Calculated properties

When the (10-10) surface of rhombohedral MgHf2Pt4Zn (space group R-3m, #166) (5.2 Å film) is calculated with HSE06, the computed E_g is 0.00 eV.
When the (001) surface of monoclinic Zr4N5 (space group C2/m, #12) (6.8 Å film) is calculated with r2SCAN+rVV10, the electron work function is 3.63 eV.
When the (010) surface of monoclinic Ga2SSe2 (space group Cm, #8) (11.3 Å film) is calculated with HSE06, the mean NN distance is 2.309 Å, the film thickness t from the outermost nuclear positions is 11.19 Å and the minimum interatomic distance is 2.176 Å.
We ran HSE06 on a (10-10) film of Ti3Nb3GeSi2 (about 12 Å thick (on the ordered crystal's own axes)) and found that its electron work function is 4.17 eV.
We ran LDA on a neutral nitrogen monovacancy (site 4 of 8) in monoclinic ScGa5Al2N8 (space group Cm, #8) (32-atom cell, from the pure elements) (remark: doubtful: it includes the strain energy of another functional's geometry) and found that its defect formation enthalpy ΔH_f is 5.01 eV.
We ran PBEsol on the (101) surface of tetragonal Zr4RuRh (space group P4/mmm, #123) (15.6 Å film) and found that its density of electronic states g(E) within roughly 0.2 eV on either side of the Fermi level is 0.843 states/eV per atom.
When La2Ni4AuSb3 (space group P-4m2) is calculated with HSE06, the density of electronic states g(E) within roughly 0.4 eV on either side of the Fermi level is 0.354 states/eV per atom.
When tetragonal YSc2In3N6 (space group P4/mmm, #123) is calculated with r²SCAN, the a is 3.303 Å and the unit-cell parameter c is 13.86 Å.
We ran r²SCAN on BaSrPt (space group F-43m) and found that its a is 7.531 Å.
When Ba2PbRuO6 (space group I4/m) is calculated with HSE06, the maximum site-projected spin moment is 1.955 μB.
We ran MACE-MPA-0 (machine-learned potential) on a neutral phosphorus self-interstitial in cubic Ti4P3 (space group I-43d, #220) (28-atom cell, P-rich) and found that its defect formation enthalpy ΔH_f is 3.86 eV.
When monoclinic Ba2CaIn2Sb4 (space group C2/m, #12) is calculated with PBEsol (remark: without LO-TO splitting), the highest-frequency Γ mode without LO–TO splitting is 168 cm-1.
We ran PBEsol on the (001) surface of tetragonal NbSn2 (space group I4/mmm, #139) (18.5 Å film) and found that its electron work function is 3.95 eV.
When a substitutional indium impurity at the boron site in tetragonal Ag2AlBS4 (space group I-4, #82) (1 in 5) is calculated with HSE06, the computed largest gap near E_F is 2.984 eV and the computed energy separation between the highest filled and lowest empty states is 2.984 eV.
When a neutral arsenic monovacancy (site 2 of 3) in monoclinic Y6PAs5 (space group C2/m, #12) (36-atom cell) is calculated with LDA, the density of electronic states g(E) within roughly 0.4 eV on either side of the Fermi level is 0.218 states/eV per atom.
We ran WC on orthorhombic La3Rh2In2Ga (space group Amm2, #38) (remark: doubtful: it includes the strain energy of another functional's geometry) and found that its ΔH_f is -0.64 eV per atom.
When a substitutional mercury impurity at the lithium site in rhombohedral LiLuC2O6 (space group R-3, #148) (1 in 4) is calculated with DD-r2SCANH (remark: doubtful), the computed largest gap near E_F is 3.135 eV.
We ran mBEEF on the (110) surface of tetragonal NiCu3 (space group P4/mmm, #123) (7.1 Å film) and found that its density of electronic states g(E) within roughly 0.2 eV on either side of the Fermi level is 0.527 states/eV per atom.
When a substitutional selenium impurity at the sulfur site (site 4 of 4) in monoclinic Sc5S7 (space group C2/m, #12) (1 in 21) is calculated with HSE06, the density of electronic states g(E) within roughly 0.4 eV on either side of the Fermi level is 0.153 states/eV per atom.
When CuAgSiSSe2 (space group P21) is calculated with PET-OMAD-S (machine-learned potential), the ΔH_f is -0.30 eV per atom.
We ran optB86b-vdW on a substitutional indium impurity at the silver site in orthorhombic AgAlO2 (1 in 8) (remark: doubtful: it includes the strain energy of another functional's geometry) and found that its substitutional energy is -0.83 eV.
We ran r²SCAN on a substitutional aluminum impurity at the zinc site in tetragonal AgZn2MnS4 (space group I-42m, #121) (1 in 8) and found that its a is 5.401 Å, its unit-cell parameter c is 11.34 Å, its average distance from the dopant site to its 4 nearest neighbors is 2.274 Å and its change in cell volume per atom is 0.515 %.
When B substituting for Ge (site 2 of 2) in Ge3N4 (space group P31c) (1 in 12) is calculated with r²SCAN, the substitutional energy is 0.76 eV.
When tetragonal ZrAgAl (space group I4mm, #107) is calculated with EAM (force field), the bulk modulus B is 82 GPa.
We ran r²SCAN on the (110) surface of orthorhombic CaMgAuIn (space group Cmc21, #36) (8.2 Å film) and found that its mean NN distance is 2.778 Å, its film thickness t from the outermost nuclear positions is 7.105 Å and its minimum interatomic distance is 2.676 Å.
We ran PBEsol+DMFT on a substitutional silicon atom in hcp Fe (space group P63/mmc, #194) (1 in 36) and found that its largest long-lived d-shell local moment in the paramagnetic state is 0.438 μB and its highest instantaneous on-site magnetic moment of the d electrons is 1.864 μB.
When a neutral copper self-interstitial in rhombohedral AgCu8Se6 (space group R-3, #148) (30-atom cell, from the pure elements) is calculated with rev-vdW-DF2 (remark: doubtful: it includes the strain energy of another functional's geometry), the defect formation enthalpy ΔH_f is 0.13 eV.
We ran PET-OMAD-S (machine-learned potential) on a substitutional bismuth impurity at the silicon site in cubic Ni3Si (space group Pm-3m, #221) (1 in 8) and found that its substitutional energy is 3.31 eV.
We ran PBEsol on orthorhombic CsUHfTe5 (space group Pmma, #51) and found that its density of electronic states g(E) within roughly 0.4 eV on either side of the Fermi level is 0.852 states/eV per atom, its spin polarization ratio near the Fermi energy is 71.82 % and its maximum site-projected spin moment is 1.913 μB.
We ran HSE06 on the (010) surface of orthorhombic BaCu2Te2 (space group Pnma, #62) (8.8 Å film) and found that its computed direct gap E_g,dir is 1.954 eV.
When the (11-20) surface of LaAgSeTe (space group R-3m) (7.1 Å film) is calculated with HISS (remark: doubtful: it includes the strain energy of another functional's geometry), the surface energy σ is 0.47 J/m2.
We ran PBEsol on the (11-20) surface of trigonal Mg6Pd2Zn (space group P-3m1, #164) (4.6 Å film) and found that its computed E_g is 0.00 eV.